HSE gives intermetallic Ta2Nb2Ru5Co (Cm, No. 8) (ordering with Cm symmetry, 60% of pairs unlike) (remark: doubtful: it includes the strain energy of another functional's geometry) an energy relative to the Cm order with 80% unlike pairs of 0.356 meV/atom.